YGaI in P-3m1, No. 164, geometry optimized at the r²SCAN level / r²SCAN + Boltzmann transport with a constant mean free path (remark: this method missed its lab check; without dispersion, so weakly bound layers or chains may lie too far apart; the bands' parts of the mean Hall coefficient nearly cancel, so unequal scattering could change even its sign; so anisotropic that a polycrystal's value can lie far from the mean) / single-band carrier concentration at 295 K from the absolute value of the mean RH 0.451 ×10²² cm⁻³ / μH/λ at 295 K (mean free path λ in nm) 1.27 cm2/V·s
SrNiSi3 in I4mm, No. 107, geometry optimized at the r²SCAN level / r²SCAN + Boltzmann transport with a constant mean free path (remark: this method missed its lab check; the bands' parts of the mean Hall coefficient nearly cancel, so unequal scattering could change even its sign) / single-band carrier concentration at 295 K from the absolute value of the mean RH 5.56 ×10²² cm⁻³ / μH/λ at 295 K (mean free path λ in nm) 0.734 cm2/V·s
Ca5Ir in Pnma, r2SCAN structure, axes c < a < b / r²SCAN with spin–orbit coupling + Boltzmann transport with a constant mean free path (remark: the same calculation in r2SCAN missed its lab check) / single-band carrier concentration at 295 K from the absolute value of the mean RH 1.14 ×10²² cm⁻³ / μH/λ at 295 K (mean free path λ in nm) 1.71 cm2/V·s
Sr in Im-3m, r2SCAN structure / r²SCAN + Boltzmann transport with a constant mean free path (remark: this method missed its lab check; the bands' parts of the mean Hall coefficient nearly cancel, so unequal scattering could change even its sign) / single-band carrier concentration at 295 K from the absolute value of the mean RH 6.02 ×10²² cm⁻³ / μH/λ at 295 K (mean free path λ in nm) 0.402 cm2/V·s
bcc tantalum, geometry optimized at the r²SCAN level / r²SCAN + Boltzmann transport with a constant mean free path (remark: this method missed its lab check) / single-band carrier concentration at 295 K from the absolute value of the mean RH 6.65 ×10²² cm⁻³ / μH/λ at 295 K (mean free path λ in nm) 2.17 cm2/V·s
LaIrSi3 in I4mm, No. 107, geometry optimized at the r²SCAN level / PBEsol + Boltzmann transport with a constant mean free path (remark: the same calculation in r2SCAN missed its lab check) / single-band carrier concentration at 295 K from the absolute value of the mean RH 4.63 ×10²² cm⁻³ / μH/λ at 295 K (mean free path λ in nm) 0.695 cm2/V·s
ZrGa2 in Cmmm, No. 65, DFT-r2SCAN optimised structure, a0 < c0 < b0 / r²SCAN with spin–orbit coupling + Boltzmann transport with a constant mean free path (remark: the same calculation in r2SCAN missed its lab check) / single-band carrier concentration at 295 K from the absolute value of the mean RH 1.54 ×10²² cm⁻³ / μH/λ at 295 K (mean free path λ in nm) 2.21 cm2/V·s
Lu5Pb3 in P6_3/mcm, No. 193, geometry optimized at the r²SCAN level / r²SCAN with spin–orbit coupling + Boltzmann transport with a constant mean free path (remark: the same calculation in r2SCAN missed its lab check) / single-band carrier concentration at 295 K from the absolute value of the mean RH 0.563 ×10²² cm⁻³ / μH/λ at 295 K (mean free path λ in nm) 2.47 cm2/V·s
Rh2Sb in Pnma, No. 62, r2SCAN-relaxed structure, b < a < c / LAK + Boltzmann transport with a constant mean free path (remark: the same calculation in r2SCAN missed its lab check) / single-band carrier concentration at 295 K from the absolute value of the mean RH 1.75 ×10²² cm⁻³ / μH/λ at 295 K (mean free path λ in nm) 1.69 cm2/V·s
B2 LaMg, geometry optimized at the r²SCAN level / HSE06 + Boltzmann transport with a constant mean free path (remark: the same calculation in r2SCAN missed its lab check) / single-band carrier concentration at 295 K from the absolute value of the mean RH 8.08 ×10²² cm⁻³ / μH/λ at 295 K (mean free path λ in nm) 0.471 cm2/V·s
Ba2Bi3 in Immm, r2SCAN structure, axes a < b < c / r²SCAN + Boltzmann transport with a constant mean free path (remark: this method missed its lab check; without dispersion, so weakly bound layers or chains may lie too far apart; so anisotropic that a polycrystal's value can lie far from the mean) / single-band carrier concentration at 295 K from the absolute value of the mean RH 0.440 ×10²² cm⁻³ / μH/λ at 295 K (mean free path λ in nm) 5.25 cm2/V·s
Mo3Se4 in R-3, No. 148, geometry optimized at the r²SCAN level / r²SCAN with spin–orbit coupling + Boltzmann transport with a constant mean free path (remark: the same calculation in r2SCAN missed its lab check) / single-band carrier concentration at 295 K from the absolute value of the mean RH 0.294 ×10²² cm⁻³ / μH/λ at 295 K (mean free path λ in nm) 2.29 cm2/V·s
B2 MgAg in Pm-3m, r2SCAN structure / r²SCAN + Boltzmann transport with a constant mean free path (remark: this method missed its lab check) / single-band carrier concentration at 295 K from the absolute value of the mean RH 11.2 ×10²² cm⁻³ / μH/λ at 295 K (mean free path λ in nm) 0.603 cm2/V·s
SrPd3O4 in Pm-3n, No. 223, geometry optimized at the r²SCAN level / r²SCAN + Boltzmann transport with a constant mean free path (remark: this method missed its lab check; it has a gap, or nearly one, in some functional, so may be no metal; the bands' parts of the mean Hall coefficient nearly cancel, so unequal scattering could change even its sign) / single-band carrier concentration at 295 K from the absolute value of the mean RH 2.59 ×10²² cm⁻³ / μH/λ at 295 K (mean free path λ in nm) 0.218 cm2/V·s
CaNi2P2 in I4/mmm, r2SCAN structure / HSE06 + Boltzmann transport with a constant mean free path (remark: the same calculation in r2SCAN missed its lab check) / single-band carrier concentration at 295 K from the absolute value of the mean RH 18.5 ×10²² cm⁻³ / μH/λ at 295 K (mean free path λ in nm) 0.270 cm2/V·s
YPtSi in Pnma, r2SCAN structure, axes b < a < c / r²SCAN + Boltzmann transport with a constant mean free path (remark: this method missed its lab check; so anisotropic that a polycrystal's value can lie far from the mean) / single-band carrier concentration at 295 K from the absolute value of the mean RH 3.20 ×10²² cm⁻³ / μH/λ at 295 K (mean free path λ in nm) 1.18 cm2/V·s
Ba3Hg10In in Immm, No. 71, relaxed using the r2SCAN functional, a the shortest axis and c the longest / r²SCAN + Boltzmann transport with a constant mean free path (remark: this method missed its lab check; the bands' parts of the mean Hall coefficient nearly cancel, so unequal scattering could change even its sign) / single-band carrier concentration at 295 K from the absolute value of the mean RH 11.0 ×10²² cm⁻³ / μH/λ at 295 K (mean free path λ in nm) 0.202 cm2/V·s
Sr2Rh in Fm-3m, r2SCAN structure / HSE06 + Boltzmann transport with a constant mean free path (remark: the same calculation in r2SCAN missed its lab check; the lattice has imaginary phonons at 295 K in one or more functionals) / single-band carrier concentration at 295 K from the absolute value of the mean RH 7.61 ×10²² cm⁻³ / μH/λ at 295 K (mean free path λ in nm) 0.485 cm2/V·s
BaCu in P6_3/mmc, No. 194, geometry optimized at the r²SCAN level / r²SCAN with spin–orbit coupling + Boltzmann transport with a constant mean free path (remark: the same calculation in r2SCAN missed its lab check; without dispersion, so weakly bound layers or chains may lie too far apart) / single-band carrier concentration at 295 K from the absolute value of the mean RH 1.09 ×10²² cm⁻³ / μH/λ at 295 K (mean free path λ in nm) 1.75 cm2/V·s
ZrPdGe in Pnma, No. 62, r2SCAN-relaxed structure, b < a < c / r²SCAN with spin–orbit coupling + Boltzmann transport with a constant mean free path (remark: the same calculation in r2SCAN missed its lab check; its Fermi surface is small, so slight doping could change this greatly) / single-band carrier concentration at 295 K from the absolute value of the mean RH 0.186 ×10²² cm⁻³ / μH/λ at 295 K (mean free path λ in nm) 1.80 cm2/V·s
Li2ZnGe in P6_3/mmc, No. 194, geometry optimized at the r²SCAN level / r²SCAN + Boltzmann transport with a constant mean free path (remark: this method missed its lab check; the bands' parts of the mean Hall coefficient nearly cancel, so unequal scattering could change even its sign; so anisotropic that a polycrystal's value can lie far from the mean) / single-band carrier concentration at 295 K from the absolute value of the mean RH 0.901 ×10²² cm⁻³ / μH/λ at 295 K (mean free path λ in nm) 1.38 cm2/V·s
Lu6MoSb2 in P-62m, No. 189, geometry optimized at the r²SCAN level / LAK + Boltzmann transport with a constant mean free path (remark: the same calculation in r2SCAN missed its lab check; without dispersion, so weakly bound layers or chains may lie too far apart; so anisotropic that a polycrystal's value can lie far from the mean) / single-band carrier concentration at 295 K from the absolute value of the mean RH 0.189 ×10²² cm⁻³ / μH/λ at 295 K (mean free path λ in nm) 3.06 cm2/V·s
Ca4Ni4Ge3 in Cmcm, No. 63, relaxed using the r2SCAN functional, a the shortest axis and c the longest / HSE06 + Boltzmann transport with a constant mean free path (remark: the same calculation in r2SCAN missed its lab check; so anisotropic that a polycrystal's value can lie far from the mean) / single-band carrier concentration at 295 K from the absolute value of the mean RH 0.399 ×10²² cm⁻³ / μH/λ at 295 K (mean free path λ in nm) 7.04 cm2/V·s
RhSn4 in I4_1/acd, No. 142, geometry optimized at the r²SCAN level / PBEsol + Boltzmann transport with a constant mean free path (remark: the same calculation in r2SCAN missed its lab check) / single-band carrier concentration at 295 K from the absolute value of the mean RH 3.35 ×10²² cm⁻³ / μH/λ at 295 K (mean free path λ in nm) 0.886 cm2/V·s